First-principles data

compound; symmetry; case; functional; remark; result
ZrB2; P6/mmm, #191; Fe in an interstitial position (Fe_i); optB86b-vdW on r²SCAN geometries; "not checked against measurements; may not be converged with the cell's size; it pushes an atom of B off its site"; dissolution energy of Fe, referenced to bulk Fe 6.96 eV
a-In-Ga-O (cation ratio In:Ga = 2:1); -; "O atom (bonded to 3 In and 1 Ga; 3.78 Å from the defect) at an O vacancy holding one H (charge -1; as H on metal; the missing O was bonded to 1 In and 2 Ga; nearest metals Ga at 1.8 Å, Ga at 2.0 Å, In at 2.4 Å, Ga at 2.8 Å and In at 3.1 Å)"; DFT (r2SCAN); "not checked against measurements; a learned potential made the glass; it may ionize in a larger cell; metals trap two of the electrons, and in HSE06 such forms are almost never as stable as charge +1; without the cell's charged background, about 0.2 eV higher per unit of positive charge; with the core hole its sign may differ"; "initial-state ΔBE(O 1s) vs. the O mean in the defect-free film -0.01 eV; initial-state oxygen 1s core-electron binding energy minus that of the same atom without the defect -0.02 eV"